Computed values

According to PBE0-D3(BJ) on r²SCAN+rVV10 geometries, the reaction Si-O + HBr → Si-Br + H-O of one molecule with one Si-O bond in porous organosilicate glass (SiCOH) with two methyl groups to three Si (modelled as Si27C18O45H54) (at one 1.62 Å bond picked as typical, with the attacked Si bonded to 4 O, and the leaving O to 2 Si at an angle of 141° to the bond) (remark: not checked against measurements; the glass is a bond-switching model) has a pre-reaction complex (PRC) formation energy from the free gas molecule and the empty glass host of -0.37 eV.
At the r²SCAN+rVV10 level, the reaction Si-C + H2O → Si-OH + H-C of one molecule with one Si-C bond in hydrogenated a-SiCN containing 39 atom % H (Si36N22C28H54 supercell) (scission of one 1.92 Å bond chosen for its low-lying transition state, with 2 N and 2 C around the attacked silicon and 1 H and 3 Si around the leaving carbon, whose other bonds lie 93°, 102° and 146° from it) (remark: not checked against measurements; the glass is a bond-switching model) shows a pre-reaction complex (PRC) formation energy from the free gas molecule and the empty glass host of -0.42 eV.